{"compound": "Zr6AlN", "space_group": "R-3", "system": "(11-20) surface, 4.2 Å film", "method": "N12", "work function [eV]": 3.18}
{"compound": "Y2NiZn", "system": "slab cut parallel to the (110) plane, about 10 Å thick", "method": "vdW-DF-cx", "work function [eV]": 2.68}